Calculated properties

[HSE06 hybrid DFT] PbZn3SSe3 (space group P3m1): calculated minimum direct energy gap = 2.057 eV
[r2SCAN50] Zn2Cd4SeTe5 (space group P3m1), -1.5% biaxial strain in the (0001) plane: calculated band-gap energy = 3.7 eV